DFT results

Formula & System & Method & Theoretical energy band gap [eV] \\
\hline
HfZrN2Br2 & sheet, +1.5% uniaxial strain in its plane, at right angles to a shortest lattice vector & r2SCAN & 2.14 \\